Calculated properties

Compound, Case, Method, Mean length of the Ta–F bonds [angstrom], Mean Ta–O(hydroxido) bond length [angstrom], Number of solute–H···OH₂ hydrogen bonds to the outer waters, Number of H-bonds accepted from outer-shell waters
aqueous [TaF5(OH)]⁻, "octahedral, singlet", B3LYP-D4/C-PCM with 12 explicit outer waters, 1.951, 1.879, 1, 4